Within r2SCAN meta-GGA, Y5ZrRu6 (Immm) is found to have a per-atom electron population of the occupied Y(4d) states of 2.1, a band center ε_4d − E_F of occupied Y states of -1.88 eV, a per-atom electron population of the occupied Zr(4d) states of 2.8, a band center ε_4d − E_F of occupied Zr states of -2.12 eV, a per-atom electron population of the occupied Ru(4d) states of 7.5 and a band center ε_4d − E_F of occupied Ru states of -1.57 eV.
Fe4Pd5Pt2 (C2/m) was studied in r2SCAN meta-GGA, where its per-atom electron population of the occupied Fe(3d) states equals 6.5, its band center ε_3d − E_F of occupied Fe states equals -3.59 eV, its per-atom electron population of the occupied Pd(4d) states equals 9.3, its band center ε_4d − E_F of occupied Pd states equals -3.17 eV, its per-atom electron population of the occupied Pt(5d) states equals 9.0 and its band center ε_5d − E_F of occupied Pt states equals -3.54 eV.
Sr2MnPt3Sn4 (P-4m2) was studied in r2SCAN meta-GGA, where its per-atom electron population of the occupied Sn(5p) states equals 3.1 and its band center ε_5p − E_F of occupied Sn states equals -2.99 eV.
Within r2SCAN meta-GGA, Mn₄GeAs₃ (Pmm2, orthorhombic) is found to have a per-atom electron population of the occupied As(4s) states of 1.8, a band center ε_4s − E_F of occupied As states of -11.54 eV, a per-atom electron population of the occupied As(4p) states of 3.9 and a band center ε_4p − E_F of occupied As states of -3.69 eV.
Pd12PtIn3 (P4/mmm) was studied in r2SCAN meta-GGA, where its per-atom electron population of the occupied In(5p) states equals 1.9 and its band center ε_5p − E_F of occupied In states equals -3.65 eV.
Within r2SCAN meta-GGA, Ir₆TaSc (P4/mmm, tetragonal) is found to have a per-atom electron population of the occupied Sc(3d) states of 2.0, a band center ε_3d − E_F of occupied Sc states of -2.61 eV, a per-atom electron population of the occupied Ta(5d) states of 3.9, a band center ε_5d − E_F of occupied Ta states of -3.61 eV, a per-atom electron population of the occupied Ir(5d) states of 7.9 and a band center ε_5d − E_F of occupied Ir states of -3.14 eV.
Within r2SCAN meta-GGA, ZnYTlS₃ (Cmcm, orthorhombic) is found to have a per-atom electron population of the occupied Tl(6s) states of 1.9, a DOS-weighted average of E − E_VBM over occupied Tl 6s states of -4.11 eV, a per-atom electron population of the occupied Tl(6p) states of 0.8, a per-atom electron population of the occupied Y(4d) states of 1.8, a per-atom electron population of the occupied Zn(3d) states of 10 and a DOS-weighted average of E − E_VBM over occupied Zn 3d states of -6.50 eV.
Within r2SCAN meta-GGA, Au₂YSrGe₂ (P3̄m1, trigonal) is found to have a per-atom electron population of the occupied Ge(4p) states of 3.5 and a band center ε_4p − E_F of occupied Ge states of -2.27 eV.
Within r2SCAN+rVV10, C₃H₇N₄Cl (C2/c, monoclinic) is found to have a per-atom electron population of the occupied C(2p) states of 2.7, a DOS-weighted average of E − E_VBM over occupied C 2p states of -5.02 eV, a per-atom electron population of the occupied H(1s) states of 0.6, a DOS-weighted average of E − E_VBM over occupied H 1s states of -6.62 eV, a per-atom electron population of the occupied N(2p) states of 3.4 and a DOS-weighted average of E − E_VBM over occupied N 2p states of -5.23 eV.
Sn₁₂Au₄Ba (Im3̄, cubic) was studied in r2SCAN meta-GGA, where its per-atom electron population of the occupied Ba(5p) states equals 6.0, its band center ε_5p − E_F of occupied Ba states equals -14.05 eV, its per-atom electron population of the occupied Au(5d) states equals 9.5, its band center ε_5d − E_F of occupied Au states equals -5.32 eV, its per-atom electron population of the occupied Sn(5s) states equals 1.6 and its band center ε_5s − E_F of occupied Sn states equals -7.07 eV.
C₁₃H₁₂BrCl₂NO₅ (P1̄, triclinic) was studied in r2SCAN+rVV10, where its per-atom electron population of the occupied C(2p) states equals 2.5, its DOS-weighted average of E − E_VBM over occupied C 2p states equals -5.25 eV, its per-atom electron population of the occupied H(1s) states equals 0.7, its DOS-weighted average of E − E_VBM over occupied H 1s states equals -5.33 eV, its per-atom electron population of the occupied O(2p) states equals 4.3 and its DOS-weighted average of E − E_VBM over occupied O 2p states equals -4.14 eV.
Within r2SCAN meta-GGA, ordered Hf₀.₅Ti₁.₅Rh₃ (P2₁/m, monoclinic) is found to have a per-atom electron population of the occupied Hf(5d) states of 2.8, a band center ε_5d − E_F of occupied Hf states of -2.97 eV, a per-atom electron population of the occupied Ti(3d) states of 2.7, a band center ε_3d − E_F of occupied Ti states of -2.84 eV, a per-atom electron population of the occupied Rh(4d) states of 8.3 and a band center ε_4d − E_F of occupied Rh states of -3.09 eV.
Within r2SCAN meta-GGA, BiSn₂Au₃ (P2₁/m, monoclinic) is found to have a per-atom electron population of the occupied Au(5d) states of 9.6, a band center ε_5d − E_F of occupied Au states of -4.86 eV, a per-atom electron population of the occupied Sn(5s) states of 1.7, a band center ε_5s − E_F of occupied Sn states of -7.06 eV, a per-atom electron population of the occupied Sn(5p) states of 2.6 and a band center ε_5p − E_F of occupied Sn states of -3.44 eV.
Within r2SCAN meta-GGA, IrNiMg₂Ge₂ (Ibam, orthorhombic) is found to have a per-atom electron population of the occupied Ni(3d) states of 8.9, a band center ε_3d − E_F of occupied Ni states of -2.23 eV, a per-atom electron population of the occupied Ir(5d) states of 8.2, a band center ε_5d − E_F of occupied Ir states of -3.56 eV, a per-atom electron population of the occupied Ge(4s) states of 1.6 and a band center ε_4s − E_F of occupied Ge states of -9.36 eV.
Within r2SCAN+rVV10, NbInTe₂ (P6̄m2, hexagonal) is found to have a per-atom electron population of the occupied In(5s) states of 1.5, a band center ε_5s − E_F of occupied In states of -4.36 eV, a per-atom electron population of the occupied In(5p) states of 1.5, a per-atom electron population of the occupied Nb(4d) states of 4.4, a band center ε_4d − E_F of occupied Nb states of -2.17 eV and a per-atom electron population of the occupied Te(5s) states of 1.7.
Within r2SCAN meta-GGA, Cu3Au-type Ir₃Zr is found to have a per-atom electron population of the occupied Zr(4d) states of 3.1, a band center ε_4d − E_F of occupied Zr states of -3.21 eV, a per-atom electron population of the occupied Ir(5d) states of 7.9 and a band center ε_5d − E_F of occupied Ir states of -3.00 eV.
Within r2SCAN+rVV10, ZrSc₃Cs₃S₈ (R3̄m, rhombohedral) is found to have a per-atom electron population of the occupied Cs(5p) states of 6.0, a DOS-weighted average of E − E_VBM over occupied Cs 5p states of -8.28 eV, a per-atom electron population of the occupied Sc(3d) states of 1.6, a per-atom electron population of the occupied Zr(4d) states of 2.5, a per-atom electron population of the occupied S(3p) states of 4.9 and a DOS-weighted average of E − E_VBM over occupied S 3p states of -1.90 eV.
C9H15F6N3O3PRe (P21) was studied in r2SCAN+rVV10, where its per-atom electron population of the occupied F(2p) states equals 5.6 and its DOS-weighted average of E − E_VBM over occupied F 2p states equals -5.18 eV.
cubic Mn₃B₇O₁₃I boracite was studied in r2SCAN+U, where its per-atom electron population of the occupied Mn(3d) states equals 5.2, its DOS-weighted average of E − E_VBM over occupied Mn 3d states equals -2.55 eV, its per-atom electron population of the occupied B(2p) states equals 1.1, its DOS-weighted average of E − E_VBM over occupied B 2p states equals -6.77 eV, its per-atom electron population of the occupied O(2p) states equals 5.0 and its DOS-weighted average of E − E_VBM over occupied O 2p states equals -4.55 eV.
Within r2SCAN+rVV10, Bi₄Th₃ (I4̄3d, cubic) is found to have a per-atom electron population of the occupied Th(6d) states of 2.6, a per-atom electron population of the occupied Th(5f) states of 0.5, a DOS-weighted average of E − E_VBM over occupied Th 5f states of -1.25 eV, a per-atom electron population of the occupied Bi(6s) states of 1.6, a DOS-weighted average of E − E_VBM over occupied Bi 6s states of -10.68 eV and a per-atom electron population of the occupied Bi(6p) states of 3.5.
Within r2SCAN meta-GGA, iridium tetrafluoride (IrF₄) (P2₁2₁2₁, orthorhombic) is found to have a per-atom electron population of the occupied Ir(5d) states of 6.5, a DOS-weighted average of E − E_VBM over occupied Ir 5d states of -3.21 eV, a per-atom electron population of the occupied F(2p) states of 5.5 and a DOS-weighted average of E − E_VBM over occupied F 2p states of -4.75 eV.
W₃Cr₂O₁₂ (R3̄, rhombohedral) was studied in r2SCAN+U, where its per-atom electron population of the occupied Cr(3d) states equals 4.0, its DOS-weighted average of E − E_VBM over occupied Cr 3d states equals -2.13 eV, its per-atom electron population of the occupied W(5d) states equals 3.1, its DOS-weighted average of E − E_VBM over occupied W 5d states equals -4.46 eV, its per-atom electron population of the occupied O(2p) states equals 4.8 and its DOS-weighted average of E − E_VBM over occupied O 2p states equals -3.07 eV.
TbNd₂Rb₃O₆ (C2/m, monoclinic) was studied in r2SCAN meta-GGA, where its per-atom electron population of the occupied O(2p) states equals 5.0 and its DOS-weighted average of E − E_VBM over occupied O 2p states equals -0.92 eV.
ScLa₃ (C2/m, monoclinic) was studied in r2SCAN meta-GGA, where its per-atom electron population of the occupied La(5d) states equals 2.5, its band center ε_5d − E_F of occupied La states equals -0.97 eV, its per-atom electron population of the occupied La(4f) states equals 0.1, its band center ε_4f − E_F of occupied La states equals -0.59 eV, its per-atom electron population of the occupied Sc(3d) states equals 1.5 and its band center ε_3d − E_F of occupied Sc states equals -0.76 eV.
CsZnCrTe3 (P21/m) was studied in r2SCAN+rVV10, where its per-atom electron population of the occupied Te(5s) states equals 1.8, its DOS-weighted average of E − E_VBM over occupied Te 5s states equals -11.17 eV, its per-atom electron population of the occupied Te(5p) states equals 4.8 and its DOS-weighted average of E − E_VBM over occupied Te 5p states equals -2.55 eV.
C₁₆H₆Cl₂N₄ (P2₁/c, monoclinic) was studied in r2SCAN+rVV10, where its per-atom electron population of the occupied Cl(3p) states equals 5.0 and its DOS-weighted average of E − E_VBM over occupied Cl 3p states equals -3.16 eV.
Sr₄GaCN₅ (P2₁/c, monoclinic) was studied in r2SCAN meta-GGA, where its per-atom electron population of the occupied Ga(4s) states equals 0.9, its DOS-weighted average of E − E_VBM over occupied Ga 4s states equals -7.29 eV, its per-atom electron population of the occupied Ga(4p) states equals 1.4, its DOS-weighted average of E − E_VBM over occupied Ga 4p states equals -3.70 eV, its per-atom electron population of the occupied C(2p) states equals 2.0 and its DOS-weighted average of E − E_VBM over occupied C 2p states equals -6.70 eV.
ZnFeI4 (I-4) was studied in r2SCAN+U+rVV10, where its per-atom electron population of the occupied Zn(3d) states equals 10, its DOS-weighted average of E − E_VBM over occupied Zn 3d states equals -6.23 eV, its per-atom electron population of the occupied Fe(3d) states equals 6.3, its DOS-weighted average of E − E_VBM over occupied Fe 3d states equals -3.97 eV, its per-atom electron population of the occupied I(5p) states equals 5.5 and its DOS-weighted average of E − E_VBM over occupied I 5p states equals -1.63 eV.
Within r2SCAN meta-GGA, Sn₂GaPd₄ (P1, triclinic) is found to have a per-atom electron population of the occupied Pd(4d) states of 9.3, a band center ε_4d − E_F of occupied Pd states of -3.37 eV, a per-atom electron population of the occupied Ga(4s) states of 1.2, a band center ε_4s − E_F of occupied Ga states of -7.01 eV, a per-atom electron population of the occupied Ga(4p) states of 2.1 and a band center ε_4p − E_F of occupied Ga states of -3.81 eV.
Within r2SCAN meta-GGA, Ag8Te2S (C2/m) is found to have a per-atom electron population of the occupied S(3p) states of 4.9 and a band center ε_3p − E_F of occupied S states of -3.42 eV.
Within r2SCAN meta-GGA, Al₅Rh₄Fe (P4/mmm, tetragonal) is found to have a per-atom electron population of the occupied Fe(3d) states of 7.2, a band center ε_3d − E_F of occupied Fe states of -1.25 eV, a per-atom electron population of the occupied Rh(4d) states of 8.5, a band center ε_4d − E_F of occupied Rh states of -3.38 eV, a per-atom electron population of the occupied Al(3p) states of 2.1 and a band center ε_3p − E_F of occupied Al states of -4.46 eV.
CaAsN (P2₁/m, monoclinic) was studied in r2SCAN meta-GGA, where its per-atom electron population of the occupied As(4s) states equals 1.6, its band center ε_4s − E_F of occupied As states equals -11.51 eV, its per-atom electron population of the occupied As(4p) states equals 3.1, its band center ε_4p − E_F of occupied As states equals -4.19 eV, its per-atom electron population of the occupied N(2p) states equals 4.5 and its band center ε_2p − E_F of occupied N states equals -3.25 eV.